Calculated properties

compound & space group & system & theory & remark & result & expt. \\
\hline
NbMo2Se6 & - & neutral Se vacancy (next to 1 Mo and 2 Nb) in a sheet, 27-atom cell & hybrid DFT (HSE06) & - & calculated widest gap near the Fermi level 0.829 eV; calculated gap between filled and empty levels 0.261 eV; net spin moment of the cell 1 μB; largest spin moment on one atom 0.371 μB & - \\
In$_{5}$Te$_{2}$SeS$_{2}$ & R-3m & - & PET-OMAD-S (machine-learned potential) & - & volume 25.2 Å³ per atom & - \\
Sc$_{2}$CF$_{2}$ & R-3m & - & SevenNet-l3i5+D3(BJ) (machine-learned potential) & - & volume 12.8 Å³ per atom & - \\
CaLa$_{3}$Te$_{4}$ & P6$_{3}$/mmc & - & PET-OMAD-S (machine-learned potential) & - & energy of formation -1.43 eV per atom & - \\
InGe$_{3}$ & I4/mmm & - & DFT (r2SCAN) & - & density of states within about 0.4 eV of the Fermi level 0.472 states/eV per atom & - \\
YTaAl(100) surface & P4/nmm & t$_{film}$ = 4.1 Å & DFT-PBEsol & - & work function 3.51 eV & - \\
CaFe$_{2}$SiP(100) surface & I4mm & t$_{film}$ = 3.9 Å & hybrid DFT (HSE06) & - & largest spin moment on one atom 2.663 μB & - \\
YRuSn$_{3}$ & I4mm & - & DFT-PBEsol & - & bulk modulus 88 GPa & - \\
AlIn$_{3}$N$_{4}$ & Pm-3m & - & DFT-PBEsol & - & bulk modulus 194 GPa & - \\
La$_{2}$Rh$_{2}$Zn & C2/c & - & DFT-PBEsol & without LO-TO splitting & top optical phonon 216 cm⁻¹ & - \\
Co$_{2}$ZnGe & P4/mmm & - & DFT (r2SCAN) & doubtful: the cells may be in different spin or electronic states, so their differences needn't come from the stated change & density of states within about 0.4 eV of the Fermi level 0.573 states/eV per atom & - \\
Al$_{8}$C$_{2}$S$_{5}$O$_{3}$ & P1 & - & AM05 & doubtful: it includes the strain energy of another functional's geometry & energy of formation -1.23 eV per atom & - \\
Cd$_{3}$ZnSSe$_{3}$ & Amm2 & Sb$_\text{Zn}$ center, on 1 of 4 sublattice sites & DFT-PBEsol & - & substitution energy 2.56 eV & - \\
Al$_{4}$Sb$_{3}$P & P-43m & - & DFT (r2SCAN) & - & density 3.880 g/cm³; mean distance to the nearest neighbour 2.524 Å; lattice constant a 5.998 Å; mean distance from P to its 4 nearest neighbours 2.447 Å; mean distance from Sb to its 4 nearest neighbours 2.651 Å & - \\
γ-TeO2 & P212121 & Be substituting for Te, 1 in 8 & r2SCAN+rVV10 & - & calculated widest gap near the Fermi level 3.191 eV; calculated gap between filled and empty levels 3.191 eV & undoped TeO2 (P41212): optical gap 3.5 eV \\
Ir$_{5}$Rh$_{4}$(001) surface & Immm & t$_{film}$ = 17.1 Å & r2SCAN+D3(BJ)-ATM+SOC & - & work function 5.44 eV & - \\